With r2SCAN, we obtain for an In atom (neighbours O at 2.21, 2.23, 2.26, 2.27 and 2.32 Å; H at 1.86 Å; nearest metal In at 3.32 Å; 1.86 Å from the defect) at an O vacancy holding one H (charge +1; as H on metal; the missing O was bonded to 3 In; nearest metals In at 2.3 Å, In at 2.7 Å, In at 2.8 Å, In at 2.8 Å and In at 3.6 Å) in amorphous In2O3 (remark: not checked against measurements; a learned potential made the glass; without the cell's charged background, about 0.2 eV higher per unit of positive charge; with the core hole its sign may differ) an In 1s binding energy shift in the initial-state approximation, relative to the In mean in the pristine film of 0.33 eV and an initial-state In 1s core-level binding energy shift relative to the same atom in the defect-free structure of 0.12 eV.
With r2SCAN, we obtain for an In atom (bonded to 5 O; 3.25 Å from the defect) at interstitial H (charge +1; as a hydroxyl; nearest metals Zn at 2.2 Å, Zn at 2.6 Å, In at 2.6 Å, In at 2.7 Å and In at 2.8 Å) in a-In–Ga–Zn–O with cation ratio In:Ga:Zn = 4:2:3 (remark: not checked against measurements; a learned potential made the glass; without the cell's charged background, about 0.2 eV higher per unit of positive charge; with the core hole its sign may differ) an In 1s binding energy shift in the initial-state approximation, relative to the In mean in the pristine film of 0.44 eV and an initial-state In 1s core-level binding energy shift relative to the same atom in the defect-free structure of -0.20 eV.
With r2SCAN, we obtain for an In atom (neighbours O at 2.13, 2.24, 2.25, 2.33 and 2.35 Å; H at 1.85 Å; nearest metal Ga at 3.10 Å; 1.85 Å from the defect) at an O vacancy holding one H (charge +1; as H on metal; the missing O was bonded to 3 In; nearest metals In at 1.9 Å, In at 2.2 Å, In at 2.3 Å, Ga at 2.9 Å and Ga at 3.5 Å) in InGaZnO4 (amorphous, quench rate = 3 K/ps) (remark: not checked against measurements; a learned potential made the glass; without the cell's charged background, about 0.2 eV higher per unit of positive charge; with the core hole its sign may differ) an In 1s binding energy shift in the initial-state approximation, relative to the In mean in the pristine film of 0.54 eV and an initial-state In 1s core-level binding energy shift relative to the same atom in the defect-free structure of 0.41 eV.
With r2SCAN, we obtain for an In atom (with a share of the trapped electrons; neighbours O at 2.15, 2.15, 2.17 and 2.20 Å; nearest metal Zn at 2.73 Å; 1.88 Å from the defect) at an O vacancy (charge 0; the missing O was bonded to 1 In, 1 Ga and 2 Zn; nearest metals Zn at 1.5 Å, Ga at 1.7 Å, In at 1.9 Å, Zn at 2.6 Å and Zn at 3.6 Å) in a-In–Ga–Zn–O with cation ratio In:Ga:Zn = 2:1:2 (remark: not checked against measurements; a learned potential made the glass; with the core hole its sign may differ) an In 1s binding energy shift in the initial-state approximation, relative to the In mean in the pristine film of 0.28 eV and an initial-state In 1s core-level binding energy shift relative to the same atom in the defect-free structure of 0.43 eV.
With r2SCAN, we obtain for an In atom (bonded to 5 O; to 6 O without the defect; 2.39 Å from the defect) at an O vacancy (charge +2; the missing O was bonded to 1 In and 2 Ga; nearest metals Ga at 2.1 Å, In at 2.4 Å, Ga at 2.5 Å, Ga at 3.2 Å and Ga at 3.4 Å) in amorphous In-Ga-Zn oxide (In:Ga:Zn = 1:2:1) (remark: not checked against measurements; a learned potential made the glass; without the cell's charged background, about 0.2 eV higher per unit of positive charge; with the core hole its sign may differ) an In 1s binding energy shift in the initial-state approximation, relative to the In mean in the pristine film of 0.30 eV and an initial-state In 1s core-level binding energy shift relative to the same atom in the defect-free structure of 0.39 eV.
With r2SCAN, we obtain for an In atom (bonded to 5 O; 2.85 Å from the defect) at interstitial H (charge -1; as a hydroxyl; nearest metals In at 2.5 Å, In at 2.6 Å, Zn at 2.6 Å, Zn at 2.8 Å and In at 2.9 Å) in a-In–Ga–Zn–O with cation ratio In:Ga:Zn = 1:1:2 (remark: not checked against measurements; a learned potential made the glass; metals trap two of the electrons, and in HSE06 such forms are almost never as stable as charge +1; without the cell's charged background, about 0.2 eV higher per unit of positive charge; with the core hole its sign may differ) an In 1s binding energy shift in the initial-state approximation, relative to the In mean in the pristine film of 0.17 eV and an initial-state In 1s core-level binding energy shift relative to the same atom in the defect-free structure of 0.10 eV.
With r2SCAN, we obtain for an In atom (bonded to 5 O; 3.78 Å from the defect) at interstitial H (charge +1; as a hydroxyl; nearest metals Ga at 2.4 Å, In at 2.5 Å, Ga at 2.5 Å, In at 2.5 Å and In at 2.6 Å) in a-In-Ga-O (cation ratio In:Ga = 3:1) (remark: not checked against measurements; a learned potential made the glass; the structure isn't a minimum in HSE06; without the cell's charged background, about 0.2 eV higher per unit of positive charge; with the core hole its sign may differ) an In 1s binding energy shift in the initial-state approximation, relative to the In mean in the pristine film of 0.17 eV and an initial-state In 1s core-level binding energy shift relative to the same atom in the defect-free structure of 0.09 eV.
Calculations on an In atom (with a share of the trapped electrons; neighbours O at 2.10, 2.17, 2.31 and 2.37 Å; nearest metal In at 2.78 Å; 2.68 Å from the defect) at interstitial H (charge -1; as a hydroxyl; nearest metals Ga at 2.5 Å, In at 2.7 Å, Ga at 2.8 Å, In at 3.1 Å and Ga at 3.3 Å) in a-In-Ga-O (cation ratio In:Ga = 1:1) with r2SCAN (remark: not checked against measurements; a learned potential made the glass; it may ionize in a larger cell; metals trap two of the electrons, and in HSE06 such forms are almost never as stable as charge +1; includes a lasting rearrangement of the glass; without the cell's charged background, about 0.2 eV higher per unit of positive charge; with the core hole its sign may differ) yield an In 1s binding energy shift in the initial-state approximation, relative to the In mean in the pristine film of -0.04 eV and an initial-state In 1s core-level binding energy shift relative to the same atom in the defect-free structure of 0.17 eV.
Calculations on an In atom (bonded to 5 O; 3.93 Å from the defect) at an O vacancy holding one H (charge +1; as H on metal; the missing O was bonded to 1 In and 3 Zn; nearest metals Zn at 1.6 Å, Zn at 2.3 Å, In at 2.3 Å, Zn at 2.9 Å and Zn at 3.6 Å) in a-In-Zn-O (cation ratio In:Zn = 1:2) with r2SCAN (remark: not checked against measurements; a learned potential made the glass; includes a lasting rearrangement of the glass; without the cell's charged background, about 0.2 eV higher per unit of positive charge; with the core hole its sign may differ) yield an In 1s binding energy shift in the initial-state approximation, relative to the In mean in the pristine film of -0.36 eV and an initial-state In 1s core-level binding energy shift relative to the same atom in the defect-free structure of -0.20 eV.
Calculations on an In atom (neighbours O at 2.05, 2.12, 2.18, 2.23, 2.27 and 2.35 Å; nearest metal Zn at 3.07 Å) in amorphous In-Ga-Zn oxide (In:Ga:Zn = 3:1:2) (defect-free, quenched sample 6) with r2SCAN (remark: not checked against measurements; a learned potential made the glass) yield an In 1s binding energy shift in the initial-state approximation, relative to the In mean in the pristine film of -0.09 eV.
Calculations on an In atom (bonded to 6 O; 2.56 Å from the defect) at an O vacancy holding two H (charge +2; as one H on metal and a hydroxyl; the missing O was bonded to 2 In, 1 Ga and 1 Zn; nearest metals In at 2.1 Å, Zn at 2.2 Å, In at 2.2 Å, Ga at 2.4 Å and Ga at 3.7 Å) in a-In–Ga–Zn–O with cation ratio In:Ga:Zn = 10:1:1 with r2SCAN (remark: not checked against measurements; a learned potential made the glass; without the cell's charged background, about 0.2 eV higher per unit of positive charge; with the core hole its sign may differ) yield an In 1s binding energy shift in the initial-state approximation, relative to the In mean in the pristine film of 0.27 eV and an initial-state In 1s core-level binding energy shift relative to the same atom in the defect-free structure of 0.33 eV.
Calculations on an In atom (bonded to 5 O; 3.96 Å from the defect) at an O vacancy holding one H (charge +1; as H on metal; the missing O was bonded to 1 In, 1 Ga and 1 Zn; nearest metals Ga at 1.8 Å, In at 2.3 Å, Zn at 2.6 Å, Ga at 3.3 Å and Zn at 3.5 Å) in a-In–Ga–Zn–O with cation ratio In:Ga:Zn = 2:1:1 with r2SCAN (remark: not checked against measurements; a learned potential made the glass; without the cell's charged background, about 0.2 eV higher per unit of positive charge; with the core hole its sign may differ) yield an In 1s binding energy shift in the initial-state approximation, relative to the In mean in the pristine film of 0.07 eV and an initial-state In 1s core-level binding energy shift relative to the same atom in the defect-free structure of 0.07 eV.
Calculations on an In atom (bonded to 6 O; 3.81 Å from the defect) at interstitial H (charge -1; as a hydroxyl; nearest metals Zn at 2.3 Å, Ga at 2.5 Å, In at 2.5 Å, Zn at 2.7 Å and Ga at 2.8 Å) in a-In–Ga–Zn–O with cation ratio In:Ga:Zn = 4:1:1 with r2SCAN (remark: not checked against measurements; a learned potential made the glass; it may ionize in a larger cell; metals trap two of the electrons, and in HSE06 such forms are almost never as stable as charge +1; without the cell's charged background, about 0.2 eV higher per unit of positive charge; with the core hole its sign may differ) yield an In 1s binding energy shift in the initial-state approximation, relative to the In mean in the pristine film of 0.56 eV and an initial-state In 1s core-level binding energy shift relative to the same atom in the defect-free structure of -0.01 eV.
With r2SCAN, we obtain for an In atom (bonded to 6 O; 3.88 Å from the defect) at an O vacancy (charge +2; the missing O was bonded to 2 In and 1 Zn; nearest metals Zn at 2.2 Å, In at 2.3 Å, In at 2.7 Å, Zn at 3.2 Å and In at 3.3 Å) in amorphous In-Ga-Zn oxide (In:Ga:Zn = 5:1:3) (remark: not checked against measurements; a learned potential made the glass; without the cell's charged background, about 0.2 eV higher per unit of positive charge; with the core hole its sign may differ) an In 1s binding energy shift in the initial-state approximation, relative to the In mean in the pristine film of -0.14 eV and an initial-state In 1s core-level binding energy shift relative to the same atom in the defect-free structure of 0.02 eV.
Calculations on an In atom (bonded to 6 O; 2.78 Å from the defect) at interstitial H (charge -1; as a hydroxyl; nearest metals In at 2.5 Å, In at 2.6 Å, In at 2.7 Å, Zn at 2.8 Å and In at 2.8 Å) in amorphous In-Ga-Zn oxide (In:Ga:Zn = 3:1:1) with r2SCAN (remark: not checked against measurements; a learned potential made the glass; metals trap two of the electrons, and in HSE06 such forms are almost never as stable as charge +1; includes a lasting rearrangement of the glass; without the cell's charged background, about 0.2 eV higher per unit of positive charge; with the core hole its sign may differ) yield an In 1s binding energy shift in the initial-state approximation, relative to the In mean in the pristine film of -0.12 eV and an initial-state In 1s core-level binding energy shift relative to the same atom in the defect-free structure of -0.07 eV.
Calculations on an In atom (bonded to 5 O; 3.68 Å from the defect) at an O vacancy (charge +2; the missing O was bonded to 2 In and 1 Zn; nearest metals Zn at 2.1 Å, In at 2.2 Å, In at 2.3 Å, In at 3.3 Å and Zn at 3.5 Å) in a-In–Ga–Zn–O with cation ratio In:Ga:Zn = 2:1:3 with r2SCAN (remark: not checked against measurements; a learned potential made the glass; without the cell's charged background, about 0.2 eV higher per unit of positive charge; with the core hole its sign may differ) yield an In 1s binding energy shift in the initial-state approximation, relative to the In mean in the pristine film of -0.01 eV and an initial-state In 1s core-level binding energy shift relative to the same atom in the defect-free structure of 0.13 eV.
With r2SCAN, we obtain for an In atom (bonded to 6 O; 3.54 Å from the defect) at an O vacancy (charge +2; the missing O was bonded to 4 In; nearest metals In at 2.1 Å, In at 2.2 Å, In at 2.3 Å, In at 2.3 Å and In at 3.4 Å) in amorphous In-Zn oxide (In:Zn = 5:1) (remark: not checked against measurements; a learned potential made the glass; includes a lasting rearrangement of the glass; without the cell's charged background, about 0.2 eV higher per unit of positive charge; with the core hole its sign may differ) an In 1s binding energy shift in the initial-state approximation, relative to the In mean in the pristine film of 0.19 eV and an initial-state In 1s core-level binding energy shift relative to the same atom in the defect-free structure of -0.16 eV.
Calculations on an In atom (bonded to 5 O; 3.27 Å from the defect) at interstitial H (charge -1; as H on metal; nearest metals Zn at 1.6 Å, In at 2.0 Å, Zn at 3.0 Å, Ga at 3.1 Å and Zn at 3.2 Å) in a-In–Ga–Zn–O with cation ratio In:Ga:Zn = 5:1:6 with r2SCAN (remark: not checked against measurements; a learned potential made the glass; usually not the lowest form at this charge; without the cell's charged background, about 0.2 eV higher per unit of positive charge; with the core hole its sign may differ) yield an In 1s binding energy shift in the initial-state approximation, relative to the In mean in the pristine film of -0.16 eV and an initial-state In 1s core-level binding energy shift relative to the same atom in the defect-free structure of -0.12 eV.
With r2SCAN, we obtain for an In atom (bonded to 5 O and 1 H; to 5 O without the defect; 1.89 Å from the defect) at an O vacancy holding one H (charge -1; as H on metal; the missing O was bonded to 2 In and 2 Zn; nearest metals Zn at 1.8 Å, In at 2.0 Å, In at 2.3 Å, Zn at 2.4 Å and Zn at 3.3 Å) in a-In-Zn-O (cation ratio In:Zn = 1:3) (remark: not checked against measurements; a learned potential made the glass; it may ionize in a larger cell; metals trap two of the electrons, and in HSE06 such forms are almost never as stable as charge +1; without the cell's charged background, about 0.2 eV higher per unit of positive charge; with the core hole its sign may differ) an In 1s binding energy shift in the initial-state approximation, relative to the In mean in the pristine film of -0.04 eV and an initial-state In 1s core-level binding energy shift relative to the same atom in the defect-free structure of 0.00 eV.